- Sr2NF [Fd-3m, cubic], F-site O: r²SCAN with HSE06 band edges (remark: further charges may be stable) number of unpaired electrons in the 0 charge state 1, number of unpaired electrons in the -1 charge state 0.00
- BaSiO3 [R-3m], P on Si's site, site 3b at 0 0 0.5: r²SCAN with HSE06 band edges number of unpaired electrons in the +1 charge state 0.00, number of unpaired electrons in the 0 charge state 1, number of unpaired electrons in the -1 charge state 0.00
- LaGeBO5 [P3_1, trigonal], B-site Be: r²SCAN with HSE06 band edges number of unpaired electrons in the +1 charge state 0.00, number of unpaired electrons in the 0 charge state 1, number of unpaired electrons in the -1 charge state 0.00
- AlZn2CuS4 [I-42m, tetragonal], Al-site Mg: r²SCAN with HSE06 band edges (remark: further charges may be stable) number of unpaired electrons in the 0 charge state 1, number of unpaired electrons in the -1 charge state 0.00
- SnGa2MgAs4 [I-42m, tetragonal], missing Ga atom: r²SCAN+rVV10 with HSE06 band edges (remark: further charges may be stable) number of unpaired electrons in the +1 charge state 0.00, number of unpaired electrons in the -1 charge state 0.00, number of unpaired electrons in the -2 charge state 1, number of unpaired electrons in the -3 charge state 0.00
- AgLa3SiS7 [P6_3, hexagonal], La-site Ce: r²SCAN with HSE06 band edges number of unpaired electrons in the +1 charge state 0.00, number of unpaired electrons in the 0 charge state 1
- orthorhombic MgSiN2 [Pna21], Si vacancy: r²SCAN with HSE06 band edges number of unpaired electrons in the -3 charge state 1, number of unpaired electrons in the -4 charge state 0.00
- rocksalt SrO, Sr-site Na: r²SCAN with HSE06 band edges (remark: further charges may be stable) number of unpaired electrons in the 0 charge state 1, number of unpaired electrons in the -1 charge state 0.00
- SnS2 [Fd-3m, cubic], Sn-site Co: r²SCAN with HSE06 band edges (remark: further charges may be stable) number of unpaired electrons in the +2 charge state 1, number of unpaired electrons in the 0 charge state 1, number of unpaired electrons in the -1 charge state 0.00
- clinopyroxene MgGeO3, Ge-site Al: r²SCAN with HSE06 band edges number of unpaired electrons in the 0 charge state 1, number of unpaired electrons in the -1 charge state 0.00
- molybdenite (MoS2) [P6_3/mmc, hexagonal], missing Mo atom: r²SCAN+rVV10 with HSE06 band edges (remark: The perfect crystal gains by a distortion that a defect or a carrier set off in another calculation, so it is probably unstable at 0 K, and these numbers are for the undistorted form) number of unpaired electrons in the -1 charge state 1, number of unpaired electrons in the -2 charge state 2, number of unpaired electrons in the -3 charge state 1
- Cs3YP2O8 [P2_1, monoclinic], Y-site Zr, site 2a at 0.16 0.15 0.66: r²SCAN with HSE06 band edges number of unpaired electrons in the +1 charge state 0.00, number of unpaired electrons in the 0 charge state 1, number of unpaired electrons in the -1 charge state 2
- BS2 [P21/c], Se on S's site, site 4e at 0.39 0.74 0.78: r²SCAN+rVV10 with HSE06 band edges number of unpaired electrons in the 0 charge state 0.00, number of unpaired electrons in the -1 charge state 1
- SnCdCu2Se3S [Cm, monoclinic], Sn-site Sb: r²SCAN with HSE06 band edges number of unpaired electrons in the +1 charge state 0.00, number of unpaired electrons in the 0 charge state 1
- orthorhombic Ta2Bi2SrO9 [Cmc2_1, orthorhombic], Ta-site W: r²SCAN with HSE06 band edges (remark: further charges may be stable) number of unpaired electrons in the +1 charge state 0.00, number of unpaired electrons in the 0 charge state 1
- y-Y2Si2O7, native Si interstitial: r²SCAN with HSE06 band edges number of unpaired electrons in the +4 charge state 0.00, number of unpaired electrons in the +2 charge state 0.00, number of unpaired electrons in the 0 charge state 0.00, number of unpaired electrons in the -1 charge state 1, number of unpaired electrons in the -2 charge state 0.00, number of unpaired electrons in the -3 charge state 1
- Ga6Ba2O11 [Pnnm, orthorhombic], native Ba interstitial: r²SCAN with HSE06 band edges (remark: further charges may be stable) number of unpaired electrons in the +2 charge state 0.00, number of unpaired electrons in the +1 charge state 1
- Ga3Sr3SbSi2O14 [P321, trigonal], Ga-site Mg: r²SCAN with HSE06 band edges (remark: further charges may be stable) number of unpaired electrons in the 0 charge state 1, number of unpaired electrons in the -1 charge state 0.00
- Sr2Sb2O2Se3 [C2/m], F on O's site: r²SCAN with HSE06 band edges (remark: By its imaginary polar vibration the perfect crystal would distort at 0 K, and these numbers are for the undistorted form) number of unpaired electrons in the +1 charge state 0.00, number of unpaired electrons in the 0 charge state 1, number of unpaired electrons in the -1 charge state 0.00
- HfCaSiO5 [C2/c, monoclinic], missing O atom, site 4e at 0 0.09 0.25: r²SCAN with HSE06 band edges (remark: further charges may be stable) number of unpaired electrons in the +2 charge state 0.00, number of unpaired electrons in the +1 charge state 1, number of unpaired electrons in the 0 charge state 0.00, number of unpaired electrons in the -1 charge state 1, number of unpaired electrons in the -2 charge state 0.00
- InLaS3 [Pnma, orthorhombic], La antisite on the In site: r²SCAN with HSE06 band edges number of unpaired electrons in the +2 charge state 0.00, number of unpaired electrons in the +1 charge state 1, number of unpaired electrons in the 0 charge state 0.00
- β-Si3N4 [P6_3/m, hexagonal], Si-site Au: r²SCAN with HSE06 band edges number of unpaired electrons in the 0 charge state 1, number of unpaired electrons in the -2 charge state 1, number of unpaired electrons in the -3 charge state 0.00
- hexagonal GaTe, Te-site F: r²SCAN+rVV10 with HSE06 band edges number of unpaired electrons in the +1 charge state 0.00, number of unpaired electrons in the 0 charge state 1, number of unpaired electrons in the -1 charge state 0.00
- Ba5Se4S [Immm, orthorhombic], Ba-site K, site 2a at 0 0 0: r²SCAN+rVV10 with HSE06 band edges (remark: further charges may be stable) number of unpaired electrons in the 0 charge state 1, number of unpaired electrons in the -1 charge state 0.00
- WAlO4 [C2/m, monoclinic], O-site F, site 8j at 0.15 0.25 0.3: r²SCAN with HSE06 band edges (remark: further charges may be stable) number of unpaired electrons in the +1 charge state 0.00, number of unpaired electrons in the 0 charge state 1
- stannite-type ZnCu2SiTe4, Zn antisite on the Si site: r²SCAN+rVV10 with HSE06 band edges (remark: further charges may be stable) number of unpaired electrons in the 0 charge state 0.00, number of unpaired electrons in the -1 charge state 1, number of unpaired electrons in the -2 charge state 0.00
- Sr2ZnSi2O7 [P-421m], La on Sr's site: r²SCAN with HSE06 band edges (remark: further charges may be stable) number of unpaired electrons in the +1 charge state 0.00, number of unpaired electrons in the 0 charge state 1
- In2ZnAg2S5 [Cm, monoclinic], missing In atom, site 2a at 0.81 0 0.8: r²SCAN with HSE06 band edges (remark: further charges may be stable) number of unpaired electrons in the +1 charge state 0.00, number of unpaired electrons in the -1 charge state 0.00, number of unpaired electrons in the -2 charge state 1, number of unpaired electrons in the -3 charge state 0.00
- RuPSe [P2_1/c, monoclinic], Se-site O: r²SCAN with HSE06 band edges (remark: further charges may be stable) number of unpaired electrons in the +2 charge state 0.00, number of unpaired electrons in the 0 charge state 0.00, number of unpaired electrons in the -1 charge state 1, number of unpaired electrons in the -2 charge state 0.00
- TaAlO4 [Pbcn, orthorhombic], Ta-site Ni: r²SCAN with HSE06 band edges (remark: further charges may be stable) number of unpaired electrons in the +1 charge state 2, number of unpaired electrons in the -1 charge state 0.00, number of unpaired electrons in the -2 charge state 3, number of unpaired electrons in the -3 charge state 2
- Ba3As2O8 [R-3m, rhombohedral], missing As atom: r²SCAN with HSE06 band edges number of unpaired electrons in the -5 charge state 0.00
- SnPtCa2O6 [P2_1/c, monoclinic], missing Ca atom: r²SCAN with HSE06 band edges (remark: further charges may be stable) number of unpaired electrons in the -1 charge state 1, number of unpaired electrons in the -2 charge state 0.00